Computed values

We ran optB88-vdW on MnZrO3 (R-3) and found that its largest local magnetic moment (spin contribution) is 4.392 Bohr magnetons. When HfNb2Ti3N6 (P312) (in the HfNb2Mo3N6 lattice) is calculated with DFT-LDA, the mean density of states in a window of roughly ±0.4 eV centred on E_F is 0.505 states/eV per atom. When ScBi2InO6 (R3) is calculated with GGA-PBEsol, the electron effective mass m* is 0.78 mₑ. When Rb5AuO2Te (P4/mmm) is calculated with GGA-PBEsol (remark: doubtful), the hole effective mass (harmonic mean over directions) is 1.949 mₑ. When B2Ga2Al3P7 (R3m) (in the B2Ga2Al3As7 lattice) is calculated with GGA-PBEsol (remark: without LO-TO splitting), the top zone-centre optical mode is 646 cm^-1. We ran PET-MAD-S 1.6 (machine-learned potential) on AgAuSn (I4mm) and found that its mean atomic volume is 20.1 Å^3/atom. We ran HSE on RbAuS (P-6m2) and found that its mean density of states in a window of roughly ±0.2 eV centred on E_F is 0.038 states/eV per atom. We ran PBEsol+SOC on La2Rh6BC (Fm-3m) and found that its mean density of states in a window of roughly ±0.2 eV centred on E_F is 0.536 states/eV per atom. We ran r²SCAN+rVV10+SOC on WAl2 (Cmcm) and found that its mean atomic volume is 14.9 Å^3/atom. We ran GGA-PBEsol on AgGeP (R3m) and found that its hole effective mass (harmonic mean over directions) is 0.266 mₑ, its G_Hill is 26.74 GPa, its VRH Young's modulus is 70.63 GPa, its elastic modulus C11 is 107.7 GPa and its elastic modulus C12 is 24.04 GPa. We ran r²SCAN on CaAgGe (P63/mmc) (remark: doubtful) and found that its mean density of states in a window of roughly ±0.2 eV centred on E_F is 0.505 states/eV per atom. We ran DFT-LDA on stannite copper cadmium tin sulphide (I-42m) and found that its lowest Γ-point phonon frequency excluding acoustic modes (imaginary reported as negative) is 60.46 cm^-1. We ran SevenNet-l3i5 (machine-learned potential) on TaNb2MoCo2 (Fmm2) and found that its formation energy is -0.19 eV atom⁻¹. We ran r²SCAN on Hf2ZnN (P63/mmc) (at 3 GPa) and found that its mean density of states in a window of roughly ±0.2 eV centred on E_F is 0.371 states/eV per atom. We ran r²SCAN on IrIn6 (P4/mmm) (under biaxial strain of -3% in the (001) plane, other dimensions fixed) (remark: doubtful: two programs disagree under PBEsol) and found that its elastic strain energy is 20.06 meV/atom. We ran r²SCAN on SiGe (Amm2) (+3% shear strain between [100] and [001]) and found that its lowest Γ-point phonon frequency excluding acoustic modes (imaginary reported as negative) is 75.76 cm^-1. When tungsten tetrachloride oxide (I4) (under biaxial strain of +1% in the (001) plane, other dimensions fixed) is calculated with r²SCAN+rVV10, the nearest-neighbor distance averaged over all atoms is 2.106 angstrom, the shortest Cl–neighbor distance in the first coordination shell is 2.293 angstrom and the longest Cl bond length in the first coordination shell is 2.293 angstrom. When KLiTe (P-6m2) is calculated with GGA-PBEsol, the compression modulus is 20 GPa. When Ba2CoGa (R3m) is calculated with DFT-LDA, the formation energy is -0.14 eV atom⁻¹. When LiYS2 (I41/amd) (ε_biax = +1.6% in the (001) plane) is calculated with r²SCAN, the lowest Γ-point phonon frequency excluding acoustic modes (imaginary reported as negative) is 106.4 cm^-1, the mean electronic dielectric constant ε_∞ is 5.408, the mean long-wavelength refractive index is 2.325 and the optical birefringence (extraordinary minus ordinary) is -0.028. We ran GGA-PBEsol on InAlPSb (Pmm2) (at 3 GPa) and found that its mean atomic volume is 25.7 Å^3/atom. We ran GGA-PBEsol on AuAgCuZn (F-43m) (remark: without LO-TO splitting) and found that its top zone-centre optical mode is 177 cm^-1. When Ti2Pt2GeSi (R3m) (under biaxial strain of -3% in the (0001) plane, other dimensions fixed) is calculated with DSH+SOC, the computed electronic band gap is 1.38 eV. We ran mBEEF on CaAu3Si (I4mm) and found that its mean density of states in a window of roughly ±0.2 eV centred on E_F is 0.342 states/eV per atom.